First-principles data

With PBE0-D3(BJ)/SMD//B3LYP-D4 with no outer waters and a literature proton hydration energy, we obtain for the protolytic equilibrium [Cu(C2O4)(H2O)4] ⇌ H⁺ + [Cu(C2O4)(OH)(H2O)2]⁻ + H2O in aqueous medium (ligand, in any protonation state: oxalate) (remark: the same calculation in ωB97M-V/SMD missed its lab check; the method's mean absolute error on like measurements is 4.1 log units) a dissociation constant (pKa, 25 °C) of 9.1.
With LC-ωPBE-D3(BJ)/SMD//B3LYP-D4 with no outer waters and a literature proton hydration energy, we obtain for the acid dissociation [Te(OH)6] ⇌ [TeO(OH)5]⁻ + H⁺ in water (remark: the same calculation in ωB97M-V/SMD missed its lab check; the method's mean absolute error on like measurements is 4.1 log units) a dissociation constant (pKa, 25 °C) of 10.4.
With ωB97M-V/C-PCM//B3LYP-D4 with no outer waters and a literature proton hydration energy, we obtain for the aqueous equilibrium [Ga(C4H4O6)(H2O)4]⁺ ⇌ [Ga(C4H3O6)(H2O)3] + H2O + H⁺ (ligand, in any protonation state: L-tartrate) (remark: the same calculation in ωB97M-V/SMD missed its lab check) a dissociation constant (pKa, 25 °C) of -2.6.
Calculations on the ionization equilibrium AlF3(H2O)3 ⇄ H⁺ + AlF3(OH)⁻ + 2 H2O in aqueous medium with ωB97M-V/C-PCM//B3LYP-D4 with no outer waters and a literature proton hydration energy (remark: the same calculation in ωB97M-V/SMD missed its lab check) yield a dissociation constant (pKa, 25 °C) of -1.5.
With ωB97M-V/SMD//B3LYP-D4 with 12 explicit outer waters plus a DLPNO-CCSD(T) correction found without them, we obtain for the aqueous equilibrium [TaOCl(OH)3(H2O)]⁻ ⇌ [TaOCl(OH)4]²⁻ + H⁺ (remark: the same calculation in ωB97M-V/SMD missed its lab check; the method's mean absolute error on like measurements is 1.9 log units) a dissociation constant (pKa, 25 °C) of 7.0.
Calculations on H⁺ release from aqueous [Mo(OH)3(H2O)3]⁺ to form dissolved [Mo(OH)4(H2O)2] with r2SCAN-D4/SMD//B3LYP-D4 with 12 explicit outer waters (remark: the same calculation in ωB97M-V/SMD missed its lab check; the method's mean absolute error on like measurements is 2.6 log units) yield a dissociation constant (pKa, 25 °C) of 4.0.
Calculations on the acid dissociation HSO4⁻ ⇌ SO4²⁻ + H⁺ in aqueous solution (ligand, in any protonation state: sulfate) with r2SCAN-D4/SMD//B3LYP-D4 with 12 explicit outer waters (remark: the method's mean absolute error on like measurements is 2.0 log units) yield a dissociation constant (pKa, 25 °C) of 2.5.
With PBE0-D3(BJ)/SMD//B3LYP-D4 with 12 explicit outer waters, we obtain for the aqueous equilibrium [SbF2(OH)(H2O)2] ⇌ [SbF2(OH)2]⁻ + H2O + H⁺ (remark: the same calculation in ωB97M-V/SMD missed its lab check; the method's mean absolute error on like measurements is 2.2 log units; a structure keeps a stray imaginary mode) a dissociation constant (pKa, 25 °C) of 2.8.
Calculations on the acid dissociation [HfCl3(OH)(H2O)2] ⇌ [HfCl3(OH)2(H2O)]⁻ + H⁺ in water with ωB97M-V/SMD//B3LYP-D4 with no outer waters and a literature proton hydration energy (remark: this method missed its lab check; the method's mean absolute error on like measurements is 4.1 log units) yield a dissociation constant (pKa, 25 °C) of -0.7 and a standard reaction free energy ΔG° at 25 °C of -4.0 kJ mol⁻¹.
Calculations on [Cu(C2H3N3)(H2O)5]²⁺(aq) ⇌ [Cu(C2H2N3)(H2O)5]⁺(aq) + H⁺(aq) (ligand, in any protonation state: 1,2,4-triazole) with LC-ωPBE-D3(BJ)/SMD//B3LYP-D4 with no outer waters and a literature proton hydration energy (remark: the same calculation in ωB97M-V/SMD missed its lab check; the method's mean absolute error on like measurements is 4.1 log units) yield a dissociation constant (pKa, 25 °C) of 7.2.
With LC-ωPBE-D3(BJ)/SMD//B3LYP-D4 with no outer waters and a literature proton hydration energy, we obtain for [Ni(C3H4N2)(H2O)5]²⁺(aq) ⇌ [Ni(C3H4N2)(OH)(H2O)4]⁺(aq) + H⁺(aq) (ligand, in any protonation state: imidazole) (remark: the same calculation in ωB97M-V/SMD missed its lab check; the method's mean absolute error on like measurements is 4.1 log units) a dissociation constant (pKa, 25 °C) of 14.8.
With PBE0-D3(BJ)/SMD//B3LYP-D4 with no outer waters and a literature proton hydration energy, we obtain for the acid dissociation [Hf(C2H3O2)(OH)3(H2O)2] ⇌ [Hf(C2H3O2)(OH)4(H2O)]⁻ + H⁺ in water (ligand, in any protonation state: acetate) (remark: the same calculation in ωB97M-V/SMD missed its lab check; the method's mean absolute error on like measurements is 4.1 log units) a dissociation constant (pKa, 25 °C) of 8.9.